Simulation summary

4H-SiC (P6₃mc, hexagonal), defect pair of a vacancy on the carbon sublattice and silicon on the carbon site, hk configuration on C sites, total magnetic moment 0 μ_B for q = 0 and 1 μ_B for q = -1 / DFT (r2SCAN) (remark: such values missed their lab check) / emission FWHM at 0 K for hole capture in charge state -1 0.38 eV